Calculated properties

## O adatom on Ru(0001)
r2SCAN+rVV10 results
d(ad–Ru), shortest, most stable site: 1.98 Å
zad − z_top(clean) at the lowest-energy site: 1.16 Å
Bader charge at the preferred adsorption site: -0.91 e
size of the adatom's Hirshfeld spin moment at its lowest-energy binding site: 0.00 μB
energy cost of moving from the fcc to the hcp hollow: -0.481 eV